Computed values

| Compound | System | Theory | Remark | Result |
|---|---|---|---|---|
| gas-phase dissociation Ge(hmds)(OH) → Ge(OH) + hmds | hmds: bis(trimethylsilyl)amido | B2GP-PLYP-D3(BJ)//ωB97X-D3(BJ) | not checked against measurements | bond strength (BDE, 0 K) 4.08 eV |
| homogeneous gas reaction in which WH3Br2 and SiH4 swap ligands to yield WH4Br and SiH3Br | - | r²SCAN-D4//ωB97X-D3(BJ) | not checked against measurements; the saddle lies below the separated products; strong spin-orbit coupling is left out | enthalpy barrier at 298 K with respect to the free reactants on the doublet potential energy surface 48.1 kJ/mol |